DFT results

1. ordered Si<sub>0.5</sub>Ge<sub>0.25</sub>Sn<sub>0.25</sub> (P-4m2, No. 115), (110)-plane biaxial strain: -0.5%: PET-MAD-S 1.6 (machine-learned potential) strain energy per atom 0.351 meV per atom, average in-plane stress (σ<sub>xx</sub> + σ<sub>yy</sub>)/2 (tensile > 0) -0.491 GPa
2. CdSnTe2 (P4mm): rev-vdW-DF2 density 6.306 g/cm³, average nearest-neighbor distance ⟨d<sub>NN</sub>⟩ 2.968 Å, unit-cell parameter a 5.611 Å, ⟨d⟩ from the Te site to its 4 NNs 3.035 Å
3. rock-salt YN (Fm-3m): DFT (PBEsol) (remark: without LO-TO splitting) highest phonon wavenumber at q = 0 (without LO–TO splitting) 186 cm-1
4. Pb<sub>2</sub>BiTaO<sub>6</sub> (P4/mmm, No. 123): DFT (r2SCAN) atomic volume 15.2 A^3/atom
5. InBP<sub>2</sub> (R3m, No. 160): PET-OMAD-S (machine-learned potential) atomic volume 17.8 A^3/atom
6. CdHgSSe (P3m1, No. 156): SCAN (remark: doubtful: so small a gap may close between the k-points) calculated E<sub>gap</sub> 0.09 eV
7. SnSSe (P-3m1, No. 164), under biaxial strain of -2.4% in the (0001) plane, other dimensions fixed: DFT (LDA) strain energy per atom 14.71 meV per atom, average in-plane stress (σ<sub>xx</sub> + σ<sub>yy</sub>)/2 (tensile > 0) -4.274 GPa
8. tetragonal AGS, space group Cc before optimization: DFT (PBE) relative total energy (I-42d phase taken as zero) -0.010 meV per atom